First-principles data

Task: estimate the PBEsol on HSE06 geometries result for a calcium–tantalum defect pair (Ca<sub>Hf</sub>–Ta<sub>Hf</sub>) in baddeleyite-type HfO<sub>2</sub> (charge -2, spin 1/2, about C1 symmetry, nucleus: Hf with 7 O at 2.05 to 2.24 Å, 3.41 Å from the atom with the most spin) (remark: hardly checked against measurements for such a metal; the isotropic part lacks core polarization).
Answer: ¹⁷⁷Hf isotropic hyperfine parameter a<sub>iso</sub> 23.2 MHz and ¹⁷⁷Hf dipolar HFC A<sub>dip</sub> (A∥ = A<sub>iso</sub> + 2A_dip) -0.40 MHz

Task: estimate the LAK on r2SCAN geometries result for a Ga atom (bonded to 4 O; 1.79 Å from the defect) at an O vacancy (charge +2; the missing O was bonded to 1 In and 2 Ga; nearest metals Ga at 1.8 Å, In at 2.1 Å, Ga at 2.6 Å, Ga at 3.2 Å and In at 3.3 Å) in amorphous indium-gallium oxide (1:2 In:Ga) (remark: such values missed their lab check; a learned potential made the glass; includes a lasting rearrangement of the glass).
Answer: NQCC C_Q for Ga-71 19.8 MHz

Task: estimate the rev-vdW-DF2//r2SCAN+rVV10 result for the reaction O-AlEt2* + H2O2 → O-AlEt(OOH)* + C2H6 (co-reactant's ligand exchange; following O-H* + AlEt3 → O-AlEt2* + C2H6; the grafted Al is bonded to one O and one OH of the surface) on α-cristobalite SiO<sub>2</sub>(101) surface with 4.9 single silanol groups/nm² (1.63 nm² cell) (remark: not checked against measurements).
Answer: reaction energy with reactants and products at infinite separation -1.43 eV, energy of reaction ΔE<sub>r</sub> at the most favourable site studied (reactants and products both separated) -1.82 eV and reaction energy ΔE<sub>r</sub> before product desorption, referenced to the separated reactants -1.32 eV

Task: estimate the LAK on r2SCAN geometries result for an H atom (of a hydroxyl; nearest O at 0.969 and 2.29 Å; its O has Zn at 2.06 Å (which has 4 O), In at 2.28 Å (6 O), In at 2.32 Å (5 O)) at interstitial H (charge -1; as a hydroxyl; nearest metals Zn at 2.4 Å, In at 2.6 Å, In at 2.7 Å, In at 3.0 Å and In at 3.3 Å) in amorphous In-Ga-Zn oxide (In:Ga:Zn = 4:1:1) (remark: such values missed their lab check, which had only other elements; a learned potential made the glass; metals trap two of the electrons, and in HSE06 such forms are almost never as stable as charge +1; includes a lasting rearrangement of the glass).
Answer: ²H quadrupolar coupling constant (C_Q) 0.293 MHz and quadrupolar asymmetry parameter η<sub>Q</sub> 0.04

Q: What does r2SCAN+rVV10 give for a C atom (bonded to O and Co; one of 2 alike) of intact adsorbed dicobalt hexacarbonyl tert-butylacetylene on bare Ir(111) surface (coverage 0.63 per nm²) (remark: partly dissociated, with a bond stretched by over 18%; at best metastable, as a reacted form is lower)?
A: The C–O bond length is 1.14 angstrom, the C–Co bond length is 1.74 angstrom and the vertical offset Δz from the highest non-H atom of the pre-adsorption surface is 3.9 angstrom.

Task: estimate the r2SCAN-D4/SMD//B3LYP-D4 with 12 explicit outer waters result for the reaction [As(C<sub>2</sub>H<sub>4</sub>NO<sub>2</sub>)(OH)<sub>2</sub>] + C<sub>2</sub>H<sub>5</sub>NO<sub>2</sub> ⇌ [As(C<sub>2</sub>H<sub>4</sub>NO<sub>2</sub>)<sub>2</sub>(OH)] + H<sub>2</sub>O in aqueous solution (ligand, in any protonation state: glycinate) (remark: not checked against measurements, and ωB97M-V/SMD's mean absolute error on binding constants is 2.5 log units; a species may have a lower form).
Answer: log K at 25 °C -7.7

Q: What does rev-vdW-DF2 give for Ti in place of one Si atom 0.7 Å below the Si/Ti-terminated TiSi(210) surface (axes b < c < a)?
A: The perpendicular height of titanium measured from the outermost atoms of the clean surface is -0.36 angstrom, the off-centre displacement of the titanium atom is 0.31 angstrom, the nearest-neighbor Ti–Si distance is 2.47 angstrom, the distance from the Ti atom to its nearest Ti neighbor is 2.53 angstrom, the net Bader charge of Ti is 0.20 e and the maximum relaxation distance of any host atom is 0.15 angstrom.

Task: estimate the r2SCAN meta-GGA result for an O vacancy with added 2 H near the interface of SiO2 on Si0.75Ge0.25(001) strained to Si (0.3 Å into the Si0.75Ge0.25 from interface 1) (remark: one site in one model; a metastable level in HSE06; the same calculation in HSE06 missed its lab check).
Answer: ε(+2/+1) − E<sub>VBM</sub>, Si<sub>0.75</sub>Ge<sub>0.25</sub> 0.24 eV

Task: estimate the r2SCAN+rVV10 result for a 3-atom Nb cluster on bare TiC(100) (lowest flat-lying form).
Answer: closest Nb···Nb contact within the cluster 2.63 angstrom, closest contact with a surface C atom 2.10 angstrom, net Bader charge of the cluster 2.07 e, Hirshfeld net spin population N↑ − N↓ of the cluster 0.2 μB and adhesion energy relative to the free cluster frozen in its supported geometry (positive = bound) 9.80 eV

Task: estimate the rev-vdW-DF2 result for the band of the symmetric N-C stretch of CH3 bonded to N (one mode per cell) at the reacting site before the step NMe2* + H* → HNMe2 (earlier: HNMe2 dissociates at a bond to H) on pristine Mo(110) (1.1 nm² cell) (remark: not checked against measurements).
Answer: infrared intensity I<sub>⊥</sub> (per cell, field perpendicular to the surface plane) 8.0 km/mol

Task: estimate the r2SCAN+rVV10 result for a free-standing (001) slab of polar orthorhombic (Pca21) ZrO<sub>2</sub> with 6 cation layers (polar axis c, 1×2 cell, with 2 × (OH⁻ added on the positive face and H⁺ added on the negative face), doped with 2 Nd for Zr and 1 O vacancy per 53 Å² cell, dopants in the outermost cation layer at the polarization's positive face) (remark: not checked against measurements; includes a lasting rearrangement of the host).
Answer: average bond-vector change from doping in cation layer 1, counting from the positively polarized face 0.68 angstrom, average bond-vector change from doping in cation layer 2, counting from the positively polarized face 0.25 angstrom, average bond-vector change from doping in cation layer 3, counting from the positively polarized face 0.08 angstrom, average bond-vector change from doping in cation layer 4, counting from the positively polarized face 0.03 angstrom, average bond-vector change from doping in cation layer 5, counting from the positively polarized face 0.01 angstrom and average bond-vector change from doping in cation layer 6, counting from the positively polarized face 0.01 angstrom

Q: What does HSE06 hybrid DFT give for rhodium replacing indium (Rh<sub>In</sub>) in bixbyite In<sub>2</sub>O<sub>3</sub> (space group Ia-3, #206) (on the In site with 6 O neighbours at a mean 2.18 Å, net spin 1 μB at charge +1 and 0 μB at charge 0) (remark: such values missed their lab check)?
A: The structural relaxation energy of the q = +1 state from the atomic positions of the q = 0 state is 0.66 eV, the Huang–Rhys factor in charge state +1, starting from the geometry of charge state 0 is 12, the accepting-mode phonon energy ħΩ for charge state +1, along the +1/0 configuration coordinate is 48 meV, the structural relaxation energy of the q = 0 state from the atomic positions of the q = +1 state is 0.69 eV, the Huang–Rhys factor in charge state 0, starting from the geometry of charge state +1 is 13 and the accepting-mode phonon energy ħΩ for charge state 0, along the +1/0 configuration coordinate is 47 meV.

Q: What does DD-PBE0 on HSE06 geometries give for lead replacing gallium (Pb<sub>Ga</sub>) in hexagonal GaN (charge 0, spin 1/2, about C3v symmetry, nucleus: Pb with 4 N at 2.23 to 2.25 Å, part of the defect, 2.25 Å from the atom with the most spin)?
A: The ∫(ρ↑ − ρ↓) dV over the atom's Voronoi cell is 0.188 electrons.

Q: What does RPBE on r2SCAN geometries give for gold replacing silicon (Au<sub>Si</sub>) in IrSi (space group Pnma, #62) (rich limits set by the pure elements or spontaneous vacancies, ignoring other compounds) (remark: not checked against measurements)?
A: The solution energy of Au under Ir-rich conditions, relative to bulk Au is 1.89 eV and the solution energy of Au under Si-rich conditions, relative to bulk Au is 3.22 eV.

Q: What does r2SCAN+rVV10//rev-vdW-DF2 give for the elementary step SiH<sub>2</sub>Cl* → SiHCl* + H* at the Si/Ti-terminated (0001) surface of Ti<sub>5</sub>Si<sub>3</sub> (remark: not checked against measurements; run without spin, with rev-vdW-DF2's change with spin added; the program warned about an electronic state)?
A: The reaction energy for separately adsorbed reactants and products is -0.84 eV.

Task: estimate the r2SCAN+rVV10 result for the reaction O-H* + Co(iPr-amd)2 → O-Co(iPr-amd)* + HiPr-amd (first ligand exchange; iPr-amd = N,N'-diisopropylacetamidinato) on hydroxylated α-Al2O3(0001), with 15.3 bridging OH per nm² (1.37 nm² cell) (remark: not checked against measurements; a bond of the adsorbed molecule has already changed).
Answer: adsorption energy before reaction, E(adsorbed) − E(separated) -1.25 eV

Task: estimate the ωB97M-V/C-PCM//B3LYP-D4 result for the aqueous cleavage of the Ti-N bond of TiF3-NH2 (a cluster model of the oxidised surface of a nitride of Ti) by H2O2 (keeping its O-O bond) (3 further explicit waters, etchant at 1 mol/L, a path on which the metal first binds the new group) (remark: this method missed its lab check; the metal has fewer neighbors than in many solids, so may react far more easily than its film; the metal may hold too few waters; ωB97M-V's barriers on metals are below measured ones).
Answer: effective activation Gibbs energy at 25 °C (maximum rise above the lowest preceding minimum, reactants included) 39.7 kJ mol⁻¹ and base-10 logarithm of the per-bond Eyring rate in s⁻¹ at 25 °C and an etchant concentration of 1 mol L⁻¹ 5.8

Q: What does PBEsol + non-self-consistent spin-orbit coupling on rescaled r2SCAN geometries give for a free-standing 1.13 nm thick (11-20) film of MoP (space group P-6m2, #187) (7 atomic layers, with 5.6 Cl atoms/nm² adsorbed in an ordered layer on the top face, 300 K, current along [0001]) (remark: not checked against measurements; functionals differ widely on its moments; the adsorbed atoms are so close that they probably repel and overlap; run without spin, though it may be magnetic)?
A: The ballistic conductance per unit width for a Fermi level shift of -0.2 eV is 6.22 G₀/nm, the ballistic conductance per unit width for a Fermi level shift of -0.1 eV is 6.08 G₀/nm, the ballistic conductance per unit width for a Fermi level shift of +0.1 eV is 6.71 G₀/nm and the ballistic conductance per unit width for a Fermi level shift of +0.2 eV is 6.73 G₀/nm.

Task: estimate the PBEsol on HSE06 geometries result for a vacancy–hydrogen defect pair (V<sub>P</sub>–H<sub>i</sub>) in zinc-blende InP (charge +1, spin 1/2, about Cs symmetry, nucleus: In with 4 P at 2.56 to 2.57 Å, 4.26 Å from the atom with the most spin) (remark: this charge is never the stable one; the isotropic part lacks core polarization).
Answer: isotropic part of the ¹¹⁵In hyperfine interaction 131 MHz and ¹¹⁵In anisotropic HF coupling A<sub>aniso</sub> (A∥ = A<sub>iso</sub> + 2A_aniso) 5.44 MHz

Q: What does optB86b-vdW give for monolayer HfS<sub>2</sub> supported by a polar CuBiP<sub>2</sub>S<sub>6</sub> monolayer (√3×√3 on 1×1 cells, rotated by 30°, the polar layer strained to fit, the polar layer's dipole towards HfS2, which lies on its side with the Cu) (remark: not checked against measurements)?
A: The interlayer distance between facing atomic planes is 3.030 angstrom and the electrostatic potential jump across the slab, top minus bottom vacuum is 0.265 V.

Q: What does rev-vdW-DF2 give for a layer of O adatoms on Ru(10-10) (14.4 O atoms/nm²) (remark: this method missed its lab check on pure metals; metastable, as a structure with a displaced host atom lies lower)?
A: The mean adsorption energy per O atom, O taken from gaseous H<sub>2</sub>O minus H<sub>2</sub>, negative if exothermic is 0.26 eV.

Task: estimate the r2SCAN meta-GGA result for F on O's site next to Mg on Zr's site in monoclinic ZrO2 (space group P21/c) (charge -1, on the O site with 3 Zr at 2.05 to 2.16 Å, atom: Mg with 6 O at 2.02 to 2.51 Å and 1 F at 2.17 Å, part of the defect).
Answer: ground-state Bader charge of Mg 1.72 e

Q: What does DFT (PBEsol) give for Bi interface diffusion at the Rh(111) ∥ α-quartz SiO<sub>2</sub>(0001) CSL interface (O-terminated) (matched at 13:4 surface cells, rotated by 13.9°, SiO2 strained by -1.5% and -1.5%) (remark: the same calculation in r2SCAN missed its lab check; an idealized interface; metastable, as the host can rebuild around the defect; the defect probably lies lower away from the interface; may depend on the cell's width)?
A: The migration energy of the Bi interstitial or interstitialcy along [-101] is 2.75 eV and the migration energy of the Bi interstitial or interstitialcy along [1-21] is 2.75 eV.

Q: What does rev-vdW-DF2 give for the TS for inward diffusion of S at W(100) (1.2 S atoms/nm², between its most stable site on the surface and that 2.15 to 4.3 Å deep) (remark: the saddle leads to a state with a displaced host atom)?
A: The perpendicular height of sulfur measured from the outermost atoms of the clean surface is -1.79 angstrom, the nearest-neighbor S–W distance is 2.26 angstrom and the net Bader charge of S is -1.00 e.